Calculated properties

Q: What does PBEsol + a Boltzmann size-effect model give for Ni₂YGe₂ in I4/mmm (grain-boundary-free, perfectly rough surfaces (p = 0), orientationally averaged) (remark: not checked against measurements; its bulk resistivity comes from a calculation that missed its lab check)?
A: The electrical resistivity at T = 295 K for a square cross-section interconnect line with 5 nm width is 48.5 uOhm cm, the electrical resistivity at T = 295 K for a square cross-section interconnect line with 10 nm width is 36.4 uOhm cm, the electrical resistivity at T = 295 K for a square cross-section interconnect line with 20 nm width is 30.2 uOhm cm and the electrical resistivity at T = 295 K for a square cross-section interconnect line with 50 nm width is 26.6 uOhm cm.

Q: What does r2SCAN + a Boltzmann size-effect model give for BePd₂ in I4/mmm (monocrystalline with (111) top facet, current flow along [1-10], zero surface specularity) (remark: not checked against measurements; its bulk resistivity comes from a calculation that missed its lab check)?
A: The electrical resistivity at T = 295 K for a square cross-section interconnect line with 5 nm width is 21.5 uOhm cm, the electrical resistivity at T = 295 K for a square cross-section interconnect line with 10 nm width is 12.3 uOhm cm and the electrical resistivity at T = 295 K for a square cross-section interconnect line with 20 nm width is 7.58 uOhm cm.